First-principles data

GaAlSeS, 2D sheet / r²SCAN-L (remark: doubtful) / electron affinity 3.29 eV
WSTe, 2D sheet, 180°-twisted bilayer, S-on-W stacking / DFT-LDA (remark: doubtful) / electron affinity 3.29 eV
CdBr2, sheet, two layers, parallel, Br over Br / PBEsol+D3 / electron affinity 4.27 eV
LaFI2, sheet, two layers, turned 180°, I over F / DFT (r2SCAN) / electron affinity 3.67 eV